V_O near the interface of SiO2 on Si0.5Ge0.5(001), Si0.5Ge0.5 lattice-matched in plane to Si, layer: amorphous SiO2, distance from interface 2: 4.5 Å, bonded atoms: 2 Si; HSE06 hybrid DFT (remark: one site in one model; one charge is only metastable; not converged with the cell's size; this method missed its lab check); +2/+1 trap level above the Si0.5Ge0.5 valence band edge: -0.39 eV; E_CBM(Si0.5Ge0.5) − ε(+2/+1): 1.12 eV; (+2/+1) charge transition level above the a-SiO2 VBM: 4.02 eV; EC − Et (+2/+1, a-SiO2): 3.46 eV; +2/0 trap level above the Si0.5Ge0.5 valence band edge: -1.39 eV; E_CBM(Si0.5Ge0.5) − ε(+2/0): 2.13 eV
HfZrO4 (P-1), N on O's site, an ordered alloy, on the 2i site with 1 Hf + 2 Zr + 1 O neighbours at a mean 2.20 Å; DD-RSH-CAM (remark: this method missed its lab check); transition level (4+/2+) above Ev: 2.18 eV; transition level (4+/2+) below Ec: 4.33 eV; transition level (2+/0) above Ev: 2.59 eV; transition level (2+/0) below Ec: 3.92 eV; acceptor level (0/-) above Ev: 2.85 eV; acceptor level (0/-) below Ec: 3.66 eV
CH2N(ads) → CH2(ads) + N(ads) on the Mo(110) surface; harmonic transition-state theory on RPBE//rev-vdW-DF2; log₁₀ of the forward rate constant kf (s⁻¹) at 200 °C: 2.9; log₁₀ of the forward rate constant kf (s⁻¹) at 300 °C: 4.7; log₁₀ of the forward rate constant kf (s⁻¹) at 400 °C: 6.0; base-10 logarithm of the per-site reverse rate constant in s⁻¹ at 300 °C and unit coverages: -1.7
tungsten (110) surface with adsorbed CH3C, periodic surface cell of 1.14 square nanometres; optB88-vdW//rev-vdW-DF2 (remark: the surface itself rearranges; a forced packing, past saturation); E_form per adsorbate (mean, 14.1 nm⁻², reference states CH4(g), H2(g)): 2.75 eV
clean Cu(111), inhibitor layer of octylphosphonic acid (bound by OctPO3H2 → PC8H18O3* + ½ H2), 1.48 nm² periodic slab model; optB88-vdW//r2SCAN+rVV10 (remark: r2SCAN+rVV10 missed its lab check on layers' densities and losses); differential adsorption reaction energy per molecule, 4 → 4.7 molecules/nm² (negative = exothermic): -1.82 eV; differential adsorption reaction energy per molecule, 4.7 → 5.4 molecules/nm² (negative = exothermic): -1.64 eV; differential adsorption reaction energy per molecule, 5.4 → 6.1 molecules/nm² (negative = exothermic): 1.26 eV
amorphous In-Ga-Zn oxide (In:Ga:Zn = 1:3:6), O atom (bonded to 1 In, 1 Ga and 1 Zn; 3.63 Å from the defect) at an O vacancy (charge +2; the missing O was bonded to 1 In, 1 Ga and 1 Zn; nearest metals Ga at 2.3 Å, Zn at 2.4 Å, In at 2.5 Å, Ga at 2.7 Å and Zn at 3.2 Å); r2SCAN meta-GGA (remark: such values missed their lab check; a learned potential made the glass); ¹⁷O QCC (C_Q): 5.75 MHz; quadrupole asymmetry parameter η: 0.65
interstitial O at the metastable form of the coincidence interface of Si-terminated NiSi2(111) with N-terminated TiN(111), area per solute 0.88 nm², supercell with 7:12 surface cells, rotation angle 10.9°, in-plane strains in TiN of -2.8% and -2.8%; r2SCAN meta-GGA (remark: not checked against measurements; an idealized interface, with no sites tried inside the TiN; the clean interface may be only metastable); lowest segregation energy relative to an interstitial site in bulk NiSi2 (negative = favored): -1.59 eV
a-Si2N2O with NH2, OH and NH surface densities of 1.7, 3.4 and 3.4 nm⁻², reaction N-H* + HfCl4 → N-HfCl3* + HCl, 1.18 nm² periodic slab model; ωB97M-V//r2SCAN+rVV10 (remark: not checked against measurements; its edge-sharing tetrahedra may be unusually reactive; one patch of a glass that a learned potential made; the slab has a lower form); reaction energy from the separated reactants to the adsorbed products: -0.65 eV; reaction energy from the separated reactants to the separated products: -0.26 eV; gaseous product desorption energy: 0.39 eV
bare a-InGaZnO4 surface, N atom (in C9H17N2Zr; bonded to 2 C and Zr, and to Zn of the surface; one of 2 alike) of reacted ZrCp(NMe2)3 (split into C9H17N2Zr (on O and Zn) and C2H6N (on Ga)), coverage 0.86 × 10¹⁴ cm⁻²; r2SCAN+rVV10 (remark: one small patch, and a learned potential made the glass; other products may be lower); r(N-C): 1.48 Å; r(N-Zr): 2.18 Å; N(adsorbate)-Zn(surface) bond distance: 2.07 Å; vertical distance above the highest heavy atom of the adsorbate-free surface: 0.5 Å
the reaction cyclo[CCHCHCHCHCH]* + O* → cyclo[CCCHCHCHCH]* + OH* on Ir(211); r2SCAN+rVV10//rev-vdW-DF2 (remark: the same calculation in rev-vdW-DF2 missed its lab check); transition-state energy relative to the separately adsorbed reactants: 1.88 eV
gas-phase reaction SiH3Br → SiH3 + Br; ωB97M-V//PBE0-D3(BJ); bond-breaking enthalpy at 298 K: 381.1 kJ mol⁻¹; Gibbs energy change on reaction at 298 K and 1 bar: 342 kJ mol⁻¹; Gibbs energy change on reaction at 500 K and 1 bar: 316 kJ mol⁻¹; Gibbs energy change on reaction at 700 K and 1 bar: 290 kJ mol⁻¹
α-quartz SiO2 (P3221), P on O's site, net spin 0 μB at charge +3 and 1 μB at charge +2; HSE06 hybrid DFT (remark: it has rearranged away from the named sites; one charge is never the lowest (negative U); an unsure charge correction); configuration-coordinate difference ΔQ between the q = +3 and q = +2 equilibrium geometries: 6.87 amu^½ Å; maximum ionic displacement between the +3 and +2 charge states: 0.93 Å